First-principles data

Ga2SeS [Pmn21], point defect Bi_Se (site 1 of 2), 1 in 8 / r2SCAN+D3(BJ) (remark: doubtful) / substitution energy E_sub 2.53 eV
La2PbSnO6 [R3], point defect N_O (3-fold site), 1 in 24 / HSE / substitution energy E_sub 5.01 eV
IrCuIn4 [Fmmm], point defect Ni_Cu, 1 in 4 / PET-OMat-S (machine-learned potential) / substitution energy E_sub -0.19 eV
CuSO4, point defect Cl_O (1-fold site) in a sheet, 1 in 16 / HSE (remark: not the ground state; doubtful: it includes the strain energy of another functional's geometry) / substitution energy E_sub 1.66 eV
epsilon-FeSi-type NiSi, point defect Sn_Si, 1 in 16 / HSE / substitution energy E_sub 1.45 eV
Pt5Sn2 [P4/mmm], Au substituting for Pt (12-fold site), 1 in 20 / HSE / substitution energy E_sub 0.71 eV
Ba2TiRuO6 [Cmmm], K substituting for Ba, 1 in 6 / HSE (remark: doubtful: it includes the strain energy of another functional's geometry) / substitution energy E_sub 3.23 eV
Mg2RuGa3 [R-3m], Zn substituting for Ga, 1 in 12 / GGA-PBEsol / substitution energy E_sub 0.01 eV